rhombohedral (R3m) InGaZnO4 in which 1% of the O is replaced by H ([H] = 4.9×10²⁰ cm⁻³) (Ga and Zn in separate layers, periodic neutral dopants, site beside 1 Ga and 3 Zn, undoped r2SCAN lattice, no SOC) was studied in LAK on r2SCAN geometries (remark: the same calculation in HSE06 missed its lab check), where its calculated band gap change of the undoped host at the same electron concentration in a jellium background equals 0.006 eV, its optical gap widening in a charged cell of the undoped host with as many extra electrons and a uniform positive background equals 0.773 eV, its optical mass of the pristine host at the same free-electron density with compensating jellium equals 0.359 m0 and its unscreened plasma energy Ep of the undoped host with an equal conduction-electron density on a uniform positive background equals 1.37 eV. Zn2SnO4 (P4122) with Ti on 3.12% of the Zn sites (7.7×10²⁰ cm⁻³) (periodic array of neutral dopants, site beside 6 O, at the undoped r2SCAN lattice, no spin-orbit coupling) was studied in LAK on r2SCAN geometries (remark: the same calculation in HSE06 missed its lab check), where its calculated band gap change of the undoped host at the same electron concentration in a jellium background equals -0.004 eV, its optical gap widening in a charged cell of the undoped host with as many extra electrons and a uniform positive background equals 0.940 eV, its optical mass of the pristine host at the same free-electron density with compensating jellium equals 0.399 m0 and its unscreened plasma energy Ep of the undoped host with an equal conduction-electron density on a uniform positive background equals 1.63 eV. Within DFT (r2SCAN), CdTe (F-43m) with Al on 3.12% of the Cd sites (4.5×10²⁰ cm⁻³) (periodic array of neutral dopants, at the undoped r2SCAN+rVV10 lattice, no spin-orbit coupling) (remark: the same calculation in HSE06 missed its lab check) is found to have a calculated band gap change of the undoped host at the same electron concentration in a jellium background of -0.011 eV. Se-doped In2O3 (Ia-3, 9.5×10²⁰ cm⁻³, 3.12% of In sites substituted) (dopants: neutral and periodic, site neighbors: 6 O, lattice: undoped r2SCAN, site symmetry: 1, SOC: off) was studied in TASK on r2SCAN geometries (remark: the same calculation in HSE06 missed its lab check; another form is close in energy, and other methods may prefer it), where its calculated band gap change of the undoped host at the same electron concentration in a jellium background equals -0.053 eV, its optical gap widening in a charged cell of the undoped host with as many extra electrons and a uniform positive background equals 1.084 eV, its optical mass of the pristine host at the same free-electron density with compensating jellium equals 0.395 m0 and its unscreened plasma energy Ep of the undoped host with an equal conduction-electron density on a uniform positive background equals 1.83 eV. Within HSE06 on r2SCAN geometries, InAlP2 (space group P-4m2) with 12.5% of the In atoms replaced by Cd (1.4×10²¹ cm⁻³) (neutral dopants arranged periodically in an ordered alloy, fixed undoped r2SCAN cell, without spin-orbit interaction) (remark: this method missed its lab check) is found to have a calculated ΔEg (undoped host, same hole density, jellium background) of 0.011 eV, an optical effective mass of the undoped host with the same number of holes in a jellium background of 0.664 m0 and an unscreened plasma energy of the pristine host with as many holes and a uniform compensating background charge of 1.68 eV. hafnium-doped Zn2SnO4 (P4122) (Hf on 3.12% of Zn sites, 7.7 × 10²⁰ Hf atoms per cm³) (ordered array of neutral impurities, 6 nearest-neighbor O, pure host's r2SCAN lattice, spin-orbit coupling neglected) was studied in DFT (r2SCAN) (remark: the same calculation in HSE06 missed its lab check), where its calculated band gap change of the undoped host at the same electron concentration in a jellium background equals -0.021 eV, its optical gap widening in a charged cell of the undoped host with as many extra electrons and a uniform positive background equals 1.361 eV, its optical mass of the pristine host at the same free-electron density with compensating jellium equals 0.469 m0 and its unscreened plasma energy Ep of the undoped host with an equal conduction-electron density on a uniform positive background equals 2.13 eV. silicon-doped GaAlAs2 (P-4m2) containing 3.4×10²⁰ cm⁻³ of substitutional Si_As (1.56% of that sublattice) (neutral dopants arranged periodically in an ordered alloy, fixed undoped r2SCAN cell, without spin-orbit interaction) was studied in DFT (r2SCAN) (remark: the same calculation in HSE06 missed its lab check), where its calculated ΔEg (undoped host, same hole density, jellium background) equals 0.007 eV, its blue shift of the absorption edge of the undoped host at the same hole concentration in jellium equals 0.173 eV, its optical effective mass of the undoped host with the same number of holes in a jellium background equals 0.469 m0 and its unscreened plasma energy of the pristine host with as many holes and a uniform compensating background charge equals 1.00 eV. Within LAK on r2SCAN geometries, GaSb (F-43m) with Sn on 3.12% of the Sb sites (5.5×10²⁰ cm⁻³) (periodic array of neutral dopants, at the undoped r2SCAN+rVV10 lattice, no spin-orbit coupling) (remark: the same calculation in HSE06 missed its lab check) is found to have a calculated ΔEg (undoped host, same hole density, jellium background) of -0.005 eV, a blue shift of the absorption edge of the undoped host at the same hole concentration in jellium of 0.466 eV, an optical effective mass of the undoped host with the same number of holes in a jellium background of 0.326 m0 and an unscreened plasma energy of the pristine host with as many holes and a uniform compensating background charge of 1.52 eV. bulk BAs (F-43m) in which Te substitutes for 6.25% of the As (N_Te = 2.3×10²¹ cm⁻³) (periodic dopants in the neutral charge state, lattice vectors of the r2SCAN-relaxed undoped host, spin-orbit effects omitted) was studied in HSE06 on r2SCAN geometries (remark: this method missed its lab check), where its calculated band gap change of the undoped host at the same electron concentration in a jellium background equals -0.066 eV, its optical mass of the pristine host at the same free-electron density with compensating jellium equals 0.386 m0 and its unscreened plasma energy Ep of the undoped host with an equal conduction-electron density on a uniform positive background equals 2.86 eV. MgZnO2 (Pmc21) with Si on 3.12% of the Mg sites (6.6×10²⁰ cm⁻³) (ordered alloy, periodic array of neutral dopants, at the undoped r2SCAN lattice, no spin-orbit coupling) was studied in TASK on r2SCAN geometries (remark: the same calculation in HSE06 missed its lab check), where its calculated band gap change of the undoped host at the same electron concentration in a jellium background equals -0.094 eV, its optical gap widening in a charged cell of the undoped host with as many extra electrons and a uniform positive background equals 0.950 eV, its optical mass of the pristine host at the same free-electron density with compensating jellium equals 0.511 m0 and its unscreened plasma energy Ep of the undoped host with an equal conduction-electron density on a uniform positive background equals 1.89 eV. antimony-doped rutile GeO2 (P42/mnm), 2.08% Ge-site substitution, 7.5×10²⁰ cm⁻³ (periodic dopants in the neutral charge state, lattice vectors of the r2SCAN-relaxed undoped host, spin-orbit effects omitted) was studied in TASK on r2SCAN geometries (remark: the same calculation in HSE06 missed its lab check), where its calculated band gap change of the undoped host at the same electron concentration in a jellium background equals -0.006 eV, its optical gap widening in a charged cell of the undoped host with as many extra electrons and a uniform positive background equals 0.987 eV, its optical mass of the pristine host at the same free-electron density with compensating jellium equals 0.427 m0 and its unscreened plasma energy Ep of the undoped host with an equal conduction-electron density on a uniform positive background equals 1.55 eV. antimony-doped Si3Ge (P-4m2) containing 1.9×10²⁰ cm⁻³ of substitutional Sb_Si (0.521% of that sublattice) (ordered (non-random) alloy, ordered array of neutral dopants, site adjacent to 2 Si and 2 Ge atoms, undoped-host r2SCAN cell, site point group C2v, SOC off) was studied in TASK on r2SCAN geometries (remark: the same calculation in HSE06 missed its lab check; another form is close in energy, and other methods may prefer it), where its calculated band gap change of the undoped host at the same electron concentration in a jellium background equals -0.008 eV.